{"compound": "elpasolite Cs2KScCl6", "method": "r²SCAN", "formation energy [eV/atom]": -2.42}
{"compound": "BiInTe2", "space_group": "R-3m", "method": "HSEsol", "formation energy [eV/atom]": -0.26}
{"compound": "CaPb3Te4", "space_group": "R-3m", "method": "r2SCAN+rVV10", "formation energy [eV/atom]": -0.83}
{"compound": "chalcopyrite CuInTe2", "measured": "formation enthalpy = -107.1 kJ/mol", "method": "r2SCAN+rVV10", "formation energy [eV/atom]": -0.33}
{"compound": "HfWO4", "space_group": "P2/c", "method": "r²SCAN", "formation energy [eV/atom]": -2.74}
{"compound": "Bi2O2(SO4)", "space_group": "C2/c", "method": "r2SCAN+rVV10", "formation energy [eV/atom]": -1.55}
{"compound": "alpha-MnMoO4", "space_group": "C2/m", "measured": "formation enthalpy = -290.7 kcal/mol (298 K)", "method": "r2SCAN+U+rVV10", "formation energy [eV/atom]": -2.02}
{"compound": "Nb2Se3", "space_group": "P2_1/m", "method": "PBEsol", "formation energy [eV/atom]": -0.92}
{"compound": "Mg2VCl6", "space_group": "C2/m", "method": "r2SCAN+U+rVV10", "formation energy [eV/atom]": -1.98}
{"compound": "marcasite-type FeP2", "space_group": "Pnnm", "measured": "formation enthalpy = -221 kJ/mol (298 K, relative to white phosphorus)", "method": "r²SCAN", "formation energy [eV/atom]": -0.43}
{"compound": "YNi2Ge2", "space_group": "I4/mmm", "method": "r²SCAN", "formation energy [eV/atom]": -0.72}
{"compound": "KNdPdO3", "space_group": "C2/m", "method": "r2SCAN+U+rVV10", "formation energy [eV/atom]": -2.22}
{"compound": "LiHfPd", "space_group": "P4/nmm", "method": "r²SCAN", "formation energy [eV/atom]": -0.49}
{"compound": "Co2Ni5", "space_group": "C2/m", "method": "r²SCAN", "formation energy [eV/atom]": 0.00}
{"compound": "Lu2MnTiO6", "space_group": "P2_1/c", "method": "HSE06", "formation energy [eV/atom]": -3.19}
{"compound": "Cu3ZnV4O14", "space_group": "P1", "method": "r2SCAN+U", "formation energy [eV/atom]": -1.88}
{"compound": "orthorhombic MgGeN2", "space_group": "Pna21", "method": "HSE06", "formation energy [eV/atom]": -0.63}
{"compound": "Gd3FeO6", "space_group": "Cmc2_1", "method": "HSE06", "formation energy [eV/atom]": -3.13}
{"compound": "YAlSi", "space_group": "Cmcm", "method": "revTPSS", "formation energy [eV/atom]": -0.72}
{"compound": "Zn2Sn2SbP3", "space_group": "C2", "method": "r2SCAN+rVV10", "formation energy [eV/atom]": -0.19}
{"compound": "HgGa2Se3", "space_group": "P2_1/m", "method": "r²SCAN", "formation energy [eV/atom]": -0.53}
{"compound": "Al5C3N", "space_group": "P6_3/mmc", "method": "r²SCAN", "formation energy [eV/atom]": -0.49}
{"compound": "P4O6S4", "space_group": "I-4c2", "method": "r2SCAN+D4", "formation energy [eV/atom]": -1.35}
{"compound": "Ti3GaC", "space_group": "Pm-3m", "method": "r²SCAN", "formation energy [eV/atom]": -0.70}
{"compound": "rock-salt NaCl", "space_group": "Fm-3m", "measured": "formation enthalpy = -411 kJ/mol (298 K, bomb calorimetry)", "method": "r2SCAN+rVV10", "formation energy [eV/atom]": -2.15}
{"compound": "pyrochlore Tb2Zr2O7", "method": "r²SCAN", "formation energy [eV/atom]": -3.80}
{"compound": "Ca2YSe3", "space_group": "P-3m1", "method": "r²SCAN", "formation energy [eV/atom]": -2.21}
{"compound": "cubic GeTe", "measured": "GeTe (R3m): formation enthalpy = -33.4 kJ/mol (298 K)", "method": "r²SCAN", "formation energy [eV/atom]": 0.00}
{"compound": "Zr2Co2Zn", "space_group": "Immm", "method": "r²SCAN", "formation energy [eV/atom]": -0.27}
{"compound": "NaCu(SO4)F", "space_group": "C2/c", "method": "r2SCAN+U", "formation energy [eV/atom]": -1.77}
{"compound": "Ba4Nb2O9", "space_group": "P6_3/m", "method": "r²SCAN", "formation energy [eV/atom]": -3.15}
{"compound": "Ca2MoO5", "space_group": "P1", "method": "HSE06", "formation energy [eV/atom]": -2.59}